Simulation summary

[PET-MAD-S 1.6 (machine-learned potential)] orthorhombic Ga3AsSb2(100) slab (Imm2), film thickness 6.3 Å: surface formation energy = 0.60 J/m2
[GGA-PBE] orthorhombic ordered Ga0.6Al0.4P0.4As0.6 (Imm2): ΔH_f = -0.43 eV atom⁻¹